{"compound": "KMnCl3", "space_group": "I4/mcm", "method": "PBEsol+DMFT", "long-time d-shell moment in the paramagnet (maximum over sites) [Bohr magnetons]": 4.862, "largest instantaneous d-shell moment m_inst [Bohr magnetons]": 4.876}
{"compound": "(010) HgZnS2 surface", "space_group": "Pmc2_1", "system": "6.9 Å film", "method": "GW (G0W0 from PBE)", "computed direct gap Eg,dir [eV]": 2.792}